First-principles data

crystal; symmetry; method; result; experiment
ZrBr2; R3m; r²SCAN; "conduction-band density of states effective mass 2.22 m0; electron effective mass in the lightest direction 0.66 m0; m*e along the heaviest axis 0.70 m0; CB to CB+1 separation ΔE at the CBM k-point 1.19 eV; hole DOS mass 3.13 m0; minimum eigenvalue of the hole effective-mass tensor 0.46 m0"; -
NaLi4La3; P4/mmm; r²SCAN; net magnetization 0.00 Bohr magnetons per atom; -
Nb5Co3B10; C2/m; r²SCAN; "mass per unit volume 7.33 g/cm3; formation energy with respect to competing phases 2 meV/atom; cohesive energy per atom 6.68 eV atom⁻¹; electronic DOS g(EF) 0.31 per eV per atom"; -
LiMnP; R-3m; HSE06; computed Eg^dir 2.04 eV; -
Rh2B3; P63/mmc; time-dependent LDA; main EELS peak energy (TDDFT) 26.8 eV; -
BiI3-type VBr3; -; r²SCAN+rVV10; E_f -1.16 eV atom⁻¹; formation enthalpy = -107 kcal/mol (298 K)
LiPo; Fm-3m; r²SCAN+rVV10; "mass per unit volume 7.20 g/cm3; formation energy with respect to competing phases 276 meV/atom; cohesive energy per atom 2.50 eV atom⁻¹; electronic DOS g(EF) 0.71 per eV per atom"; -
Sc2WO6; P212121; DD-r²SCANH with spin-orbit coupling; lowest direct band-to-band transition energy minus band gap in DD-r2SCANH 0.05 eV; -
ordered Ba0.25Ca0.75TiO3; Pm; r²SCAN+rVV10; net magnetization 0.00 Bohr magnetons per atom; -
La4PoO4Se; P4/mmm; HSE06; computed VBM–CBM gap 2.28 eV; -
Cu2CdTiTe4; P-42m; r²SCAN; E_f -0.51 eV atom⁻¹; -
Tl2TeO3; P-3m1; r²SCAN; computed VBM–CBM gap 3.00 eV; -